DFT results

formula & symmetry & system & theory & remark & Seebeck coefficient at 900 K and a carrier concentration of 1e+18 cm⁻³ [μV/K] & Seebeck coefficient at 900 K and a carrier concentration of 1e+19 cm⁻³ [μV/K] & Seebeck coefficient at 900 K and a carrier concentration of 1e+20 cm⁻³ [μV/K] \\
\hline
Rb4OBr2 & I4/mmm & electrons & r2SCAN+SOC & The undoped crystal's own electrons and holes change the coefficient by 10 μV/K or more up to 10¹⁸ per cm³ at 900 K, and the second set's often at heavier doping and lower temperature too. Those values hang on the gap, and on giving electrons and holes the same relaxation time. r2SCAN usually makes a gap too narrow. HSE06 gives these bands a gap of 1.71 eV & -424 & -326 & -148 \\